r2SCAN+rVV10 predicts that single Li atom on freestanding pristine monolayer 1H-WSe₂ (as adsorbed) (remark: this method missed its lab check) has an absolute out-of-plane displacement from the sheet mid-plane of 3.16 angstrom.
r2SCAN+rVV10//rev-vdW-DF2 gives the surface reaction COOH_ads → CO_ads + OH_ads over W(110) (remark: the same calculation in rev-vdW-DF2 missed its lab check) a transition-state energy relative to the adsorbed reactant of 0.43 eV.
LAK on r2SCAN geometries gives an O atom (bonded to 2 In and 1 Ga at 1.81 to 2.21 Å) in InGaZnO₄ in a low-density amorphous state at 4.75 g/cm³ (quenched, defect-free, sample ID 1) (remark: such values missed their lab check; a learned potential made the glass; the sign means little, as η is near 1) a C_Q(¹⁷O) of -5.24 MHz.
transition-state theory on r2SCAN+rVV10 predicts that the reaction O-H* + ZnEt2 → O-ZnEt* + C2H6 (ZnEt2 = diethylzinc) on amorphous Al₂O₃ with 7.2×10¹⁴ OH/cm² (1.11 nm² supercell, gas pressure 10 Pa) (remark: this method missed its lab check on sticking probabilities; one patch of a glass that a learned potential made; the slab has a lower form) has a log10(r_net / s⁻¹) per site at 150 °C, competing reactions neglected of 4.4, a log10(r_net / s⁻¹) per site at 250 °C, competing reactions neglected of 4.3, a log10(r_net / s⁻¹) per site at 350 °C, competing reactions neglected of 4.1 and a log10(r_net / s⁻¹) per site at 450 °C, competing reactions neglected of 3.8.
r2SCAN ΔSCF predicts that a metal with a share of the trapped electrons at an O vacancy (charge 0) in amorphous indium gallium zinc oxide with an atomic ratio of In:Ga:Zn = 1:1:2 (remark: not checked against measurements; a learned potential made the glass; some sites may ionize in a larger cell; some sites aren't minima in HSE06; some sites include a lasting rearrangement of the glass) has an average In 3d binding energy shift for 12 sites occupied by In, with respect to the In average in the defect-free film of -0.31 eV, a min. ΔBE(In 3d) (12 In sites, vs. mean In BE of the defect-free film) of -0.76 eV, a highest In 3d core-level shift among 12 In sites, relative to the mean In 3d binding energy of the defect-free film of -0.09 eV and a 1σ spread of the In 3d core-level binding-energy shift over 12 sites where that atom is In of 0.21 eV.
r2SCAN+rVV10 predicts that AlEt3 adsorbed on bare Si0.5Ge0.5(100), with buckled dimers (p(2×2)) (intact molecule, surface coverage 0.82 nm^-2) (remark: this method missed its lab check; one random arrangement of the alloy; counts from the monomer, though the vapour can be largely dimers; at best metastable, as a reacted form is lower in r2SCAN+rVV10) has an adsorption energy E_ads (negative = exothermic) of -1.38 eV.
r2SCAN+rVV10 predicts that the reaction NH3(g) → NH2* + H* (dissociative adsorption) at two neighbouring top atoms (bare C and bare C) on 4H-SiC (0001̄) surface with the remaining sites H-covered (in-plane supercell area 0.98 nm²) has a Bader charge on the reacting N atom in the transition state of -1.04 e and a Bader charge on the reacting H atom in the transition state of 0.42 e.
r2SCAN-D4//ωB97X-D3(BJ) gives the polar dissociation of an isolated ZrCl(OH) molecule to ZrCl⁺ and OH⁻ by electron impact (remark: not checked against measurements; a ground state's spin is unsure) a 0 K thermochemical limit for the reaction of 10.57 eV.
r2SCAN+rVV10 predicts that a Si atom (bonded to H, and to 3 Mo of the surface) of intact adsorbed Si2H6 on bare Mo(110) (coverage 0.89 per nm²) (remark: partly dissociated, with a bond stretched by over 18%; at best metastable, as a reacted form is lower) has a length of the Si–H bond of 1.48 angstrom, a shortest Si–Mo bond length to the surface of 2.48 angstrom, a longest Si–Mo(surf) bond length of 2.56 angstrom and a height z (z = 0 at the top heavy atom of the adsorbate-free surface) of 1.9 angstrom.
r²SCAN predicts that sodium interstitial in amorphous Zr₂Al₂O₇ (in charge state +1, mean value across supercells) (remark: a learned potential made the glass) has an atoms-in-molecules charge of Na at the migration TS of 0.84 e, a total magnetic moment at the transition state of migration of 0 Bohr magnetons, a d_min(Na–X), X = any atom, migration saddle point of 2.04 angstrom and a distortion energy of the amorphous matrix at the saddle point for migration of 2.07 eV.
PBE0-D3(BJ)//ωB97X-D3(BJ) gives the gas-phase dissociative electron attachment e⁻ + HfCp2(OH) → HfCp(OH) + Cp⁻ (remark: not checked against measurements) a 0 K thermochemical limit for the reaction of 2.64 eV.
r2SCAN+rVV10 gives Ca-substituted rocksalt MgO (2 Ca_Mg per 16-f.u. cell) (one quasi-random cell, stress-free, space group Fmmm, pseudocubic axes a ≤ b ≤ c) (remark: not checked against measurements) a lattice parameter along the a axis of 4.275 angstrom, a b-axis length of 4.275 angstrom, a lattice parameter c of 4.276 angstrom, a V per formula unit of 19.54 Å3 and a maximum lattice angle deviation from 90° of 0.2 deg.
LDA gives wurtzite GaN with Mg on 33.3% of the cation sites and Nb on 16.7% of the cation sites (stress-free, one quasi-random Ga24Mg16Nb8N48 cell) (remark: not checked against measurements) a vL along c at constant D of 6.66 km/s.
transition-state theory on rev-vdW-DF2//r2SCAN+rVV10 (no better than guessing on published processes) gives the initial uptake of bis(cyclopentadienyl)dimethylhafnium after the inhibitor bis(dimethylamino)dimethylsilane (100 Pa; a layer with a one-molecule gap in each cell wherever it stays) on clean W(110) vs. amorphous SiO₂ with 4.1 OH/nm² (partial pressure of the precursor: 10 Pa) (remark: this method missed its lab check on sticking probabilities; first steps on ideal surfaces, not a film's selectivity; one patch of a glass that a learned potential made; the limits are for a further step that takes 1 s or no time; the slab has a lower form; this approach missed its lab check on selectivity; uptake on SiO2 is rough; uptake on W(110) is rough) a lower bound on log10 of the ratio of uptake rates, W(110) to SiO₂, at 250 °C of -1.6 and a log10(uptake rate on W(110) / uptake rate on SiO₂) at 250 °C, upper limit of 7.0.
RPBE on r2SCAN geometries gives Cu at an W site in a-Ta₄₀W₃₅Si₂₅ (unweighted average over sites) (remark: not checked against measurements; a learned potential made the glass; only 2 sites gave a value) a substitution energy relative to bulk Cu and bulk W of 0.19 eV.
r2SCAN-D4//ωB97X-D3(BJ) gives the gas-phase EI fragmentation pathway CoF(OH) + e⁻ → [CoF]⁺ + OH + 2e⁻ (remark: not checked against measurements) a 0 K thermochemical limit for the reaction of 13.10 eV.